formula & case & functional & remark & adsorption energy before reaction (negative if bound) [eV] & reaction energy (from the separated reactants to the separated products) [eV] & reaction energy (from the separated reactants to the adsorbed products, before desorption) [eV] & desorption energy of the gaseous product [eV] \\
\hline
α-cristobalite SiO$_2$(101) surface with 4.9 single silanol groups/nm² & reaction O-H* + SiMe4 → O-SiMe3* + CH4 (first ligand exchange), lateral cell size 1.63 nm² & RPBE//r²SCAN+rVV10 & not checked against measurements & 0.23 & -1.00 & -0.90 & -0.10 \\